Simulation summary

[RPBE] Cl diffusion along the Σ11 (113)[1-10] symmetric tilt grain boundary in fcc Rh (remark: the same calculation in r2SCAN missed its lab check): energy change on segregation from the lowest-energy site in bulk Rh (negative if energetically favourable) = -0.73 eV